Computed values

formula & symmetry & case & theory & result \\
\hline
GaN (gallium nitride) & - & pair made of iron at the gallium position and zinc at the gallium position, charge -1, spin 5/2, about Cs symmetry, nucleus: Ga with 4 N at 1.91 to 1.96 Å, 3.16 Å from the atom with the most spin, mean of 2 alike & HSE06 hybrid DFT & C$_Q$(⁶⁹Ga) -10.0 MHz; asymmetry parameter of the electric-field-gradient (EFG) tensor 0.17; Voronoi spin population of the atom 0.013 electrons; integrated s spin density inside the atomic PAW sphere 0.002 electrons; p contribution to the site's PAW-sphere spin magnetisation 0.008 electrons; integrated d spin density inside the atomic PAW sphere 0.004 electrons \\
beta-Ga2O3 & C2/m & Be on Ga's site, charge 0, spin 1/2, on the Ga site with 4 O at a mean 1.84 Å, about Cs symmetry, nucleus: Ga with 4 O at 1.82 to 1.86 Å, 3.24 Å from the atom with the most spin & PBEsol on HSE06 geometries & C$_Q$(⁶⁹Ga) -15.2 MHz; Voronoi spin population of the atom -0.001 electrons \\